crystal, space group, method, maximum PM-phase persistent d-shell moment [Bohr magnetons], max. d-shell μ_inst [Bohr magnetons], mass enhancement factor
AlCo2Ge2, C2/m, PBEsol+DMFT, 0.057, 1.318, 1.244